Computed values

Crystal & Symmetry & System & Theory & Remark & Result \\
\hline
a shorted capacitor of wurtzite Al0.67Sc0.33N (0001) between Ti-ended TiN(111) electrodes & - & 8 cation planes thick, ordered alloy with zigzag chains of the rarer cation, rock-salt TiN strained to fit the film, abrupt single-domain model, with Mo in place of the metal of the electrode's first plane at its top interface & RPBE on r²SCAN+rVV10 geometries & not checked against measurements; the electrode is strained by up to 5.6%; an electrode reconstructed & up-minus-down polarization difference in n-type SBH, averaged over both electrodes -0.09 eV; energy difference between polarization states (up minus down) -0.44 J/m² \\
clean (10-10) surface of GaN & - & F atom (bonded to Mo; F-Mo 1.82 Å; one of 2 alike) of intact adsorbed MoF6, coverage 1.01 per nm² & r²SCAN ΔSCF on r²SCAN+rVV10 geometries & its lab check passed, but had no case like this; less sure, as electrons probably drifted into a level that the hole pulls down & F 1s BE (vs. E_vac of the adsorbate-free surface, one-point calibration to experiment) 689.95 eV \\
Gd,Ti-codoped polar orthorhombic (Pca2_1) Hf0.5Zr0.5O2 with Gd on 6.25% and Ti on 3.12% of the cation sites and compensating vacancies on 1.56% of the O sites & - & stress-free, one quasi-random Zr15Hf14Gd2TiO63 cell & r2SCAN & not checked against measurements & one third of the trace of the optical dielectric tensor 4.86 \\
HfSiO4 & I41/amd & Re on Hf's site & DD-RSH-CAM & spin-orbit coupling matters here, and is left out; less sure for a partly filled d or f shell & ε(2+/3+) − E_v 1.37 eV; E_c − ε(2+/3+) 7.52 eV; ε(+/2+) − E_v 2.66 eV; E_c − ε(+/2+) 6.23 eV; ε(0/+) − E_v 3.74 eV; E_c − ε(0/+) 5.15 eV \\
hydroxylated m-ZrO2(-111) at a bridging OH coverage of 4.5 nm⁻² & - & surface Zr atom (bonded to 6 O, and to N of the adsorbate; 1.4 Å below the adsorbate-free surface's top heavy atom; one of 2 alike) beside intact adsorbed Ti(NMe2)4, coverage 0.75 per nm² & HSE06 ΔSCF on r²SCAN+rVV10 geometries & its lab check passed, but had no case like this; a bond of the surface opens; less sure for a transition metal in a compound & zirconium 3d5/2 core-electron binding energy shift (ΔCEBE) from the same level in the substrate -0.28 eV \\
a-In–Ga–Zn–O with cation ratio In:Ga:Zn = 1:2:1 & - & O atom (bonded to 2 Ga and 1 Zn; 3.97 Å from the defect) at an O vacancy holding one H (charge +1; as H on metal; the missing O was bonded to 2 Ga and 1 Zn; nearest metals Ga at 1.7 Å, Zn at 2.2 Å, Ga at 2.9 Å, Ga at 3.0 Å and Zn at 3.3 Å) & HSE06 on r²SCAN geometries & such values missed their lab check; a learned potential made the glass; includes a lasting rearrangement of the glass & ¹⁷O quadrupole coupling C_Q (eQV_zz/h) -4.95 MHz \\
the reaction Mo(cyclo[CCHCHCHCH])* → Mo* + cyclo[CCHCHCHCH]* on Si-terminated Mo5Si3(110) & - & - & r²SCAN+rVV10//rev-vdW-DF2 & the same calculation in rev-vdW-DF2 missed its lab check; a much lower path may exist; DFT didn't follow the whole path & transition-state energy relative to the adsorbed reactant 2.92 eV \\
monoclinic HfO2 & #14 & complex formed by barium on the hafnium site and an oxygen vacancy defect, charge +1, spin 1/2, on the O site with 3 Hf at a mean 2.08 Å, about C1 symmetry, nucleus: Hf with 7 O at 2.01 to 2.27 Å, 4.07 Å from the atom with the most spin & PBEsol on HSE06 geometries & this charge is never the stable one; the isotropic part lacks core polarization & isotropic hyperfine coupling constant of ¹⁷⁷Hf 2.56 MHz; ¹⁷⁷Hf anisotropic hyperfine parameter b (A∥ = a + 2b) 1.22 MHz \\